DFT results

formula; case; theory; remark; result
reconstructed m-HfO2(001) (initially bare) with 5.7 per nm² of O→2 F substitutions; recoil ejection of HfF4 from the surface, single trajectory, E_recoil = 11.91 eV, HfF4 with its bridging ligands kicked collectively along the outward normal, 3 Hf–O + 3 F–Hf bonds to the surface, Hf depth 1.69 Å below the top atom, cell area 1.06 nm², 0 K; r²SCAN molecular dynamics; may be off, as the trajectory didn't conserve energy well; "rise in potential energy 20.04 fs into the simulation 1.83 eV; rise in potential energy 38.04 fs into the simulation 3.12 eV; rise in potential energy 62.04 fs into the simulation 4.52 eV; rise in potential energy 89.04 fs into the simulation 6.30 eV; rise in potential energy 123.65 fs into the simulation 7.81 eV; rise in potential energy 164.52 fs into the simulation 7.80 eV"
O-modified TiN(100) (8.4 O nm⁻² added to the bare surface); recoil ejection of TiO from the surface, single trajectory, E_recoil = 13.85 eV, TiO with its bridging ligands kicked collectively along the outward normal, 5 Ti–N + 1 O–Ti bonds to the surface, Ti depth 1.80 Å below the top atom, cell area 0.71 nm², 0 K; r²SCAN molecular dynamics; -; "rise in potential energy 8.37 fs into the simulation 1.51 eV; rise in potential energy 17.6 fs into the simulation 4.05 eV; rise in potential energy 28.06 fs into the simulation 6.14 eV; rise in potential energy 39.82 fs into the simulation 6.81 eV; rise in potential energy 52.42 fs into the simulation 6.80 eV; rise in potential energy 67.57 fs into the simulation 7.60 eV"